DFT results

| Crystal | System | Method | Quadrupole coupling eQVzz/h of ⁶⁷Zn [MHz] | Net spin on the atom (in its Voronoi cell) [electrons] |
|---|---|---|---|---|
| zincite (ZnO) | Ag_Zn–V_Zn center, charge -2, spin 1/2, about Cs symmetry, nucleus: Zn with 4 O at 1.89 to 2.00 Å, 2.96 Å from the atom with the most spin, mean of 2 alike | r2SCAN on HSE06 geometries | -15.7 | 0.004 |